Simulation summary

Crystal	System	Functional	Remark	Result
amorphous ternary oxide containing gallium and zinc in a mole ratio of 1 to 5	Zn atom (bonded to 3 O; to 4 O without the defect; 1.90 Å from the defect) at an O vacancy (charge 0; the missing O was bonded to 4 Zn; nearest metals Zn at 1.5 Å, Zn at 1.8 Å, Zn at 1.9 Å, Zn at 2.5 Å and Zn at 3.3 Å)	HSE06 on r²SCAN geometries	such values missed their lab check; a learned potential made the glass	quadrupole coupling C_Q of ⁶⁷Zn -14.1 MHz
amorphous 1:3:6 indium-gallium-zinc oxide	Zn atom (bonded to 4 O; 3.69 Å from the defect) at interstitial H (charge -1; as a hydroxyl; nearest metals Zn at 2.6 Å, Zn at 2.7 Å, Zn at 2.9 Å, Ga at 3.0 Å and In at 3.2 Å)	HSE06 on r²SCAN geometries	such values missed their lab check; a learned potential made the glass; it may ionize in a larger cell; metals trap two of the electrons, and in HSE06 such forms are almost never as stable as charge +1	quadrupole coupling C_Q of ⁶⁷Zn 16.7 MHz
amorphous ternary oxide containing gallium and zinc in a mole ratio of 1 to 2	Zn atom (bonded to 4 O; 2.56 Å from the defect) at an O vacancy (charge +2; the missing O was bonded to 1 Ga and 2 Zn; nearest metals Zn at 2.3 Å, Zn at 2.6 Å, Ga at 2.9 Å, Zn at 3.1 Å and Zn at 3.1 Å)	HSE06 on r²SCAN geometries	such values missed their lab check; a learned potential made the glass	quadrupole coupling C_Q of ⁶⁷Zn 17.7 MHz
amorphous ternary oxide containing indium and zinc in a mole ratio of 1 to 3	Zn atom (bonded to 4 O at 1.91 to 2.02 Å), non-defective cell, melt-quench realization 7	LAK on r²SCAN geometries	such values missed their lab check; a learned potential made the glass	quadrupole coupling C_Q of ⁶⁷Zn -14.6 MHz
amorphous ternary oxide containing indium and zinc in a mole ratio of 1 to 2	Zn atom (bonded to 4 O; 3.78 Å from the defect) at an O vacancy (charge 0; the missing O was bonded to 3 In and 2 Zn; nearest metals Zn at 1.6 Å, In at 1.9 Å, In at 2.4 Å, Zn at 2.4 Å and In at 2.7 Å)	r²SCAN	such values missed their lab check; a learned potential made the glass; includes a lasting rearrangement of the glass	quadrupole coupling C_Q of ⁶⁷Zn -13.7 MHz; field-gradient asymmetry η 0.41
amorphous ternary oxide containing gallium and zinc in a mole ratio of 2 to 1	Zn atom (bonded to 4 O; 3.91 Å from the defect) at interstitial H (charge -1; as H on metal; nearest metals Ga at 1.6 Å, Ga at 2.0 Å, Ga at 2.5 Å, Ga at 3.1 Å and Zn at 3.4 Å)	LAK on r²SCAN geometries	such values missed their lab check; a learned potential made the glass; usually not the lowest form at this charge	quadrupole coupling C_Q of ⁶⁷Zn 18.6 MHz
amorphous 1:1:4 indium-gallium-zinc oxide	Zn atom (bonded to 4 O; 3.84 Å from the defect) at interstitial H (charge -1; as H on metal; nearest metals Zn at 1.6 Å, Zn at 1.8 Å, Zn at 2.7 Å, Zn at 3.0 Å and Ga at 3.1 Å)	LAK on r²SCAN geometries	such values missed their lab check; a learned potential made the glass; usually not the lowest form at this charge	quadrupole coupling C_Q of ⁶⁷Zn -20.0 MHz
amorphous ternary oxide containing gallium and zinc in a mole ratio of 1 to 1	Zn atom (bonded to 4 O; 3.52 Å from the defect) at an O vacancy holding one H (charge +1; as H on metal; the missing O was bonded to 2 Ga and 1 Zn; nearest metals Ga at 1.8 Å, Ga at 1.9 Å, Zn at 2.6 Å, Zn at 2.9 Å and Ga at 3.3 Å)	HSE06 on r²SCAN geometries	such values missed their lab check; a learned potential made the glass	quadrupole coupling C_Q of ⁶⁷Zn -17.9 MHz
amorphous ternary oxide containing indium and zinc in a mole ratio of 1 to 5	Zn atom (bonded to 4 O at 1.91 to 2.08 Å), non-defective cell, melt-quench realization 3	r²SCAN with semicore states	such values missed their lab check; a learned potential made the glass; the sign means little, as η is near 1	quadrupole coupling C_Q of ⁶⁷Zn 16.1 MHz
amorphous In-Ga-Zn oxide (In:Ga:Zn = 2:1:2)	Zn atom (neighbours O at 1.98, 2.00 and 2.00 Å; H at 1.65 Å; nearest metal In at 2.94 Å; 1.65 Å from the defect) at interstitial H (charge -1; as H on metal; nearest metals Zn at 1.7 Å, Ga at 2.0 Å, Zn at 2.0 Å, Ga at 3.1 Å and Zn at 3.2 Å)	r²SCAN	such values missed their lab check; a learned potential made the glass; usually not the lowest form at this charge	quadrupole coupling C_Q of ⁶⁷Zn -14.7 MHz; field-gradient asymmetry η 0.68
amorphous In-Ga-Zn oxide (In:Ga:Zn = 1:1:2)	Zn atom (bonded to 5 O; 2.60 Å from the defect) at interstitial H (charge -1; as a hydroxyl; nearest metals Zn at 2.5 Å, Ga at 2.5 Å, Zn at 2.6 Å, Ga at 2.7 Å and Zn at 2.8 Å)	HSE06 on r²SCAN geometries	such values missed their lab check; a learned potential made the glass; metals trap two of the electrons, and in HSE06 such forms are almost never as stable as charge +1; includes a lasting rearrangement of the glass; the sign means little, as η is near 1	quadrupole coupling C_Q of ⁶⁷Zn -24.0 MHz
amorphous In-Ga-Zn oxide (In:Ga:Zn = 2:1:3)	Zn atom (bonded to 4 O; 3.32 Å from the defect) at interstitial H (charge +1; as a hydroxyl; nearest metals Zn at 2.3 Å, Ga at 2.5 Å, Ga at 2.6 Å, In at 2.6 Å and In at 2.9 Å)	LAK on r²SCAN geometries	such values missed their lab check; a learned potential made the glass; the sign means little, as η is near 1	quadrupole coupling C_Q of ⁶⁷Zn 20.1 MHz
amorphous ternary oxide containing indium and zinc in a mole ratio of 2 to 1	Zn atom (neighbours O at 2.11, 2.12, 2.15 and 2.25 Å; H at 1.64 Å; nearest metal Zn at 3.14 Å; 1.64 Å from the defect) at interstitial H (charge -1; as H on metal; nearest metals Zn at 1.6 Å, Zn at 2.4 Å, In at 2.7 Å, In at 3.3 Å and In at 3.4 Å)	HSE06 on r²SCAN geometries	such values missed their lab check; a learned potential made the glass; usually not the lowest form at this charge	quadrupole coupling C_Q of ⁶⁷Zn -20.9 MHz; field-gradient asymmetry η 0.67
amorphous-phase InGaZnO4	Zn atom (bonded to 3 O; 3.50 Å from the defect) at an O vacancy holding one H (charge -1; as H on metal; the missing O was bonded to 2 Ga and 1 Zn; nearest metals Ga at 1.4 Å, Zn at 1.9 Å, Ga at 2.3 Å, Ga at 3.0 Å and Zn at 3.4 Å)	r²SCAN	such values missed their lab check; a learned potential made the glass; it may ionize in a larger cell; metals trap two of the electrons, and in HSE06 such forms are almost never as stable as charge +1	quadrupole coupling C_Q of ⁶⁷Zn 51.8 MHz; field-gradient asymmetry η 0.25
amorphous 3:1:1 indium-gallium-zinc oxide	Zn atom (bonded to 4 O; 2.54 Å from the defect) at interstitial H (charge -1; as a hydroxyl; nearest metals Zn at 2.5 Å, Ga at 2.7 Å, In at 2.7 Å, Zn at 2.7 Å and In at 2.9 Å)	LAK on r²SCAN geometries	such values missed their lab check; a learned potential made the glass; it may ionize in a larger cell; metals trap two of the electrons, and in HSE06 such forms are almost never as stable as charge +1	quadrupole coupling C_Q of ⁶⁷Zn -9.3 MHz
amorphous 1:2:1 indium-gallium-zinc oxide	Zn atom (bonded to 5 O at 1.93 to 2.18 Å), non-defective cell, melt-quench realization 8	r²SCAN with semicore states	such values missed their lab check; a learned potential made the glass	quadrupole coupling C_Q of ⁶⁷Zn -18.1 MHz
amorphous 3:1:2 indium-gallium-zinc oxide	Zn atom (neighbours O at 1.96, 1.98 and 2.00 Å; H at 1.64 Å; nearest metal Zn at 3.05 Å; 1.64 Å from the defect) at interstitial H (charge -1; as H on metal; nearest metals Zn at 1.6 Å, Zn at 1.8 Å, Zn at 3.0 Å, Zn at 3.6 Å and Ga at 3.7 Å)	r²SCAN	such values missed their lab check; a learned potential made the glass; usually not the lowest form at this charge; includes a lasting rearrangement of the glass; the sign means little, as η is near 1	quadrupole coupling C_Q of ⁶⁷Zn -18.5 MHz; field-gradient asymmetry η 0.97
amorphous 5:1:6 indium-gallium-zinc oxide	Zn atom (with a share of the trapped electrons; neighbours O at 1.98, 2.00 and 2.00 Å; nearest metal Zn at 2.58 Å; 1.64 Å from the defect) at an O vacancy (charge 0; the missing O was bonded to 4 Zn; nearest metals Zn at 1.6 Å, Zn at 1.6 Å, Zn at 1.7 Å, Zn at 2.1 Å and Ga at 3.5 Å)	LAK on r²SCAN geometries	such values missed their lab check; a learned potential made the glass; the sign means little, as η is near 1	quadrupole coupling C_Q of ⁶⁷Zn 13.0 MHz; field-gradient asymmetry η 0.98
amorphous In-Ga-Zn oxide (In:Ga:Zn = 3:2:1)	Zn atom (bonded to 5 O at 1.98 to 2.22 Å), defect-free, quenched sample 6	r²SCAN with semicore states	such values missed their lab check; a learned potential made the glass	quadrupole coupling C_Q of ⁶⁷Zn -8.3 MHz
amorphous In-Ga-Zn oxide (In:Ga:Zn = 1:3:2)	Zn atom (bonded to 4 O; 3.79 Å from the defect) at an O vacancy (charge +2; the missing O was bonded to 1 In, 1 Ga and 2 Zn; nearest metals Ga at 2.0 Å, Zn at 2.1 Å, Zn at 2.5 Å, In at 2.7 Å and Ga at 3.5 Å)	r²SCAN	such values missed their lab check; a learned potential made the glass; includes a lasting rearrangement of the glass	quadrupole coupling C_Q of ⁶⁷Zn 20.3 MHz; field-gradient asymmetry η 0.43
amorphous 1:4:1 indium-gallium-zinc oxide	Zn atom (bonded to 4 O at 1.91 to 2.20 Å), non-defective cell, melt-quench realization 4	r²SCAN with semicore states	such values missed their lab check; a learned potential made the glass	quadrupole coupling C_Q of ⁶⁷Zn 33.2 MHz
amorphous ternary oxide containing gallium and zinc in a mole ratio of 5 to 1	Zn atom (bonded to 3 O; 3.90 Å from the defect) at an O vacancy (charge 0; the missing O was bonded to 3 Ga; nearest metals Ga at 1.4 Å, Ga at 1.6 Å, Ga at 2.6 Å, Ga at 3.3 Å and Ga at 3.3 Å)	HSE06 on r²SCAN geometries	such values missed their lab check; a learned potential made the glass; includes a lasting rearrangement of the glass	quadrupole coupling C_Q of ⁶⁷Zn 42.5 MHz
amorphous ternary oxide containing indium and zinc in a mole ratio of 5 to 1	Zn atom (bonded to 5 O; 3.25 Å from the defect) at an O vacancy (charge +2; the missing O was bonded to 4 In; nearest metals In at 1.8 Å, In at 2.4 Å, In at 2.9 Å, In at 3.0 Å and Zn at 3.2 Å)	HSE06 on r²SCAN geometries	such values missed their lab check; a learned potential made the glass	quadrupole coupling C_Q of ⁶⁷Zn 18.7 MHz